{"compound": "chalcopyrite-type ZnSnP2", "method": "GLLB-SC", "calculated energy band gap [eV]": 1.64, "measured": "band gap = 1.66 eV"}
{"compound": "CaMgLa2", "space_group": "Fm-3m", "method": "r²SCAN", "V/N [Å3/atom]": 35.0}
{"compound": "RhPt2Sn", "space_group": "P4/mmm", "system": "uniaxially strained by -1.2% along [110]", "method": "r²SCAN-L", "DOS near EF (about ±0.2 eV) [states/eV per atom]": 0.703, "mean Fermi velocity ⟨vF⟩ [10⁵ m/s]": 2.900}
{"compound": "GaSnSb", "space_group": "P-3m1", "method": "MS1", "formation energy from the elements [eV per atom]": -0.03}
{"compound": "AgAlP2Se5S", "space_group": "P1", "method": "HSE06+D3", "calculated smallest direct gap [eV]": 2.526}
{"compound": "Sb2O2Se", "space_group": "I4/mmm", "method": "SevenNet-0 (machine-learned potential)", "V/N [Å3/atom]": 17.3}
{"compound": "Ba2NiPdO6", "space_group": "P-3m1", "method": "GGA-PBEsol", "formation energy from the elements [eV per atom]": -1.70}
{"compound": "Al4NP2As", "space_group": "Pmm2", "system": "uniaxially strained by +1% along [001]", "method": "HSE", "calculated energy band gap [eV]": 1.49}
{"compound": "CaPtLi2", "space_group": "P4/mmm", "system": "using the CaPtAu2 cell parameters", "method": "r²SCAN", "remark": "doubtful", "mean Fermi velocity ⟨vF⟩ [10⁵ m/s]": 5.306}
{"compound": "SnPb2O4", "space_group": "P1", "method": "HSE", "calculated energy band gap [eV]": 2.88}
{"compound": "RbCu3TeSe", "space_group": "P3m1", "method": "rSCAN", "V/N [Å3/atom]": 29.2}
{"compound": "Sn2Mn2S3Te", "space_group": "Pm", "method": "LDA", "net magnetization [μB per atom]": 0.00}
{"compound": "CuSiO3", "space_group": "Pmma", "system": "uniaxially strained by +3% along [010]", "method": "r²SCAN+rVV10", "remark": "not the ground state", "largest on-site spin moment [Bohr magnetons]": 0.697}
{"compound": "Ta3WMo2", "space_group": "P4/mmm", "method": "SCAN", "V/N [Å3/atom]": 16.4}
{"compound": "Rb3NbO4", "space_group": "Imm2", "method": "HSE", "calculated energy band gap [eV]": 4.44}
{"compound": "GdSnAl3", "space_group": "I4mm", "system": "using the GdGaAl3 cell parameters", "method": "PBEsol+SOC", "DOS near EF (about ±0.2 eV) [states/eV per atom]": 0.597, "largest on-site spin moment [Bohr magnetons]": 6.678, "magnitude of the largest atomic orbital magnetic moment [Bohr magnetons]": 0.143}
{"compound": "RhPt5", "space_group": "C2/m", "system": "+2.4% uniaxial strain along [100]", "method": "HSE", "frequency of the lowest Γ-point optical mode (negative values denote imaginary frequencies) [1/cm]": 79.49}
{"compound": "LaScIn2O6", "space_group": "R-3", "system": "uniaxially strained by +0.8% along [11-20]", "method": "r²SCAN", "calculated energy band gap [eV]": 3.39}
{"compound": "C54-TiSi2", "system": "biaxially strained by +0.8% in the (100) plane", "method": "GGA-PBEsol", "electron-phonon resistivity at 300 K [μΩ·cm]": 11.4, "measured": "unstrained TiSi2 (Fddd): resistivity = 16.9 μΩ cm (293 K)"}
{"compound": "BaCaZnSb2", "space_group": "Cmc21", "system": "using the BaCaZnBi2 cell parameters", "method": "HSE", "calculated energy band gap [eV]": 0.59}
{"compound": "V3CrB2", "space_group": "Fmm2", "method": "PET-OMat-S (machine-learned potential)", "highest zone-center phonon frequency of the computed cell [1/cm]": 621.3}
{"compound": "Pb2BO3Br", "space_group": "P321", "method": "optB88-vdW", "formation energy from the elements [eV per atom]": -1.94}
{"compound": "RaSrSTe", "space_group": "R3m", "system": "uniaxial ε_[0001] = +3%, ε⊥ = 0", "method": "r²SCAN", "mean NN distance [Å]": 3.271, "shortest bond length from Sr to its first coordination sphere [Å]": 3.195, "maximum distance from Sr to its first-shell neighbors [Å]": 3.360}
{"compound": "BaCdO2", "space_group": "P3121", "system": "using the BaZnO2 cell parameters", "method": "HSE", "calculated smallest direct gap [eV]": 3.329}
{"compound": "ZrTe2S6", "space_group": "C2/m", "system": "biaxially strained by -3% in the (001) plane, cell otherwise fixed", "method": "rVV10", "strain energy Es [meV per atom]": 12.82, "mean biaxial stress (tension positive) [GPa]": -2.978}
{"compound": "In4N2PAs", "space_group": "P3m1", "method": "PET-OMat-S (machine-learned potential)", "remark": "without LO-TO splitting", "highest phonon wavenumber at q = 0 (without LO–TO splitting) [1/cm]": 483}
{"compound": "Mg2Cd2HgTe5", "space_group": "R3m", "system": "at 4.5 GPa", "method": "DD-RSH-CAM+SOC", "calculated energy band gap [eV]": 1.64}
{"compound": "TaBiV2O10", "space_group": "Amm2", "system": "using the TaNbV2O10 cell parameters", "method": "PBEsol+U", "remark": "doubtful", "relative permittivity εr (electronic contribution, averaged over directions)": 6.160, "zero-frequency electronic refractive index (directional average)": 2.482}
{"compound": "GaBP2", "space_group": "P-4m2", "system": "+0.8% uniaxial strain along [100]", "method": "HSE", "calculated energy band gap [eV]": 1.21}
{"compound": "CaS3", "space_group": "P-421m", "method": "PET-OMAD-S (machine-learned potential)", "Voigt–Reuss–Hill shear modulus [GPa]": 26.89, "E_VRH [GPa]": 68.75, "elastic tensor component C11 [GPa]": 83.74, "elastic tensor component C12 [GPa]": 58.74, "elastic tensor component C13 [GPa]": 22.59, "elastic tensor component C33 [GPa]": 93.00}
{"compound": "W4C3", "space_group": "Cmmm", "method": "r²SCAN", "V/N [Å3/atom]": 11.2}
{"compound": "NaCsTe", "space_group": "F-43m", "method": "AK13", "calculated smallest direct gap [eV]": 5.339}